First-principles data

r2SCAN predicts that orthorhombic MoSi (space group Pnma, no. 62) has a ρλ figure of merit along the worst transport axis of 140 ×10⁻¹⁶ Ω m².

r2SCAN predicts that hexagonal Hf2BSb (space group P63/mmc, no. 194) has a ρλ figure of merit along the worst transport axis of 15.5 ×10⁻¹⁶ Ω m².

r2SCAN gives tetragonal Nb2CoPt (space group P4/mmm, no. 123) a ρλ figure of merit along the worst transport axis of 12.3 ×10⁻¹⁶ Ω m².

r2SCAN gives hexagonal Sc8Se (space group P-62m, no. 189) a ρλ figure of merit along the worst transport axis of 41.9 ×10⁻¹⁶ Ω m².

r2SCAN predicts that Gd (space group Cmme) has a ρλ figure of merit along the worst transport axis of 59.5 ×10⁻¹⁶ Ω m².

r2SCAN predicts that orthorhombic CaPdZn2Ge (space group Imm2, no. 44) has a ρλ figure of merit along the worst transport axis of 12.3 ×10⁻¹⁶ Ω m².

r2SCAN+U predicts that tetragonal CrTa2O6 (space group P42/mnm, no. 136) has a ρλ figure of merit along the worst transport axis of 112 ×10⁻¹⁶ Ω m² and a spin polarisation of the current of 100 %.

r2SCAN predicts that SrMgZnIn2 (space group I-4m2) has a ρλ figure of merit along the worst transport axis of 16.1 ×10⁻¹⁶ Ω m².

r2SCAN gives orthorhombic Sc5Co2In4 (space group Pbam, no. 55) a ρλ figure of merit along the worst transport axis of 49.8 ×10⁻¹⁶ Ω m².

r2SCAN predicts that CaMgAu4 (space group P6/mmm) has a ρλ figure of merit along the worst transport axis of 21.6 ×10⁻¹⁶ Ω m².

r2SCAN gives orthorhombic SrCa2In2Ge (space group Cmcm, no. 63) a ρλ figure of merit along the worst transport axis of 112 ×10⁻¹⁶ Ω m².

r2SCAN gives YIr5Si2 (space group Immm) a ρλ figure of merit along the worst transport axis of 15.1 ×10⁻¹⁶ Ω m².

r2SCAN gives tetragonal Pd5AuTe (space group P4/mmm, no. 123) a ρλ figure of merit along the worst transport axis of 15.4 ×10⁻¹⁶ Ω m².

r2SCAN gives monoclinic Hf4Ti2Ga3C3 (space group C2/c, no. 15) a ρλ figure of merit along the worst transport axis of 65.1 ×10⁻¹⁶ Ω m².

r2SCAN gives tetragonal VNi12Cu3 (space group P4/mmm, no. 123) a ρλ figure of merit along the worst transport axis of 18.7 ×10⁻¹⁶ Ω m² and a spin polarisation of the current of 14 %.

r2SCAN gives Co2P-type MnFeP a ρλ figure of merit along the worst transport axis of 71.6 ×10⁻¹⁶ Ω m² and a spin polarisation of the current of 55 %.